Simulation summary

Compound; Case; Functional; Remark; Result
α-cristobalite SiO2(101) with single silanols (one OH per surface Si) at 4.9 per nm²; "reaction O-GaCl2* + Sb(SiMe3)3 → O-GaCl(Sb(SiMe3)2)* + SiMe3Cl (ligand swap with a co-reactant; following O-H* + GaCl3 → O-GaCl2* + HCl; the grafted Ga is bonded to one O and one OH of the surface), in-plane supercell area 1.63 nm²"; RPBE//r2SCAN+rVV10; not checked against measurements; "Ea from the adsorbed state 1.39 eV; apparent activation energy (TS relative to the separated reactants) 1.14 eV; reverse barrier from the adsorbed products 0.93 eV"
(111) surface of germanium with every outermost atom terminated by a single hydrogen atom; etch step (*Ge)GeH2Cl → *GeH + GeHCl(g) (GeHCl leaving), A_cell = 1.25 nm²; HSE06-D3(BJ)//r2SCAN+rVV10 with a CCSD(T) cluster correction; "r2SCAN+rVV10 missed its lab check on barriers; the products lie above the transition state; the saddle covers only part of the step"; "reaction barrier 1.73 eV; effective activation energy Ea,eff (largest rise from any state to any subsequent state, desorption included) 1.82 eV"
Si(110), with one H on each top Si atom; etch step H2O2(g) → H2O (near the surface, with no covalent bond to it) + O (on the site's own Si and its neighbour Si), with the surface's Si-Si (the named bond) parted (the first reaction of H2O2 near the Si-Si chain bond of (*Si)(*SiH)2SiF), 1.25 nm² cell; RPBE//r2SCAN+rVV10; "r2SCAN+rVV10 missed its lab check on barriers; another bond may react more easily"; "Ea (from the adsorbed state) 0.63 eV; E(TS) − E(separated reactants) 0.72 eV; reverse barrier 4.91 eV; overall forward barrier (maximum energy rise between any two states in reaction order) 0.72 eV"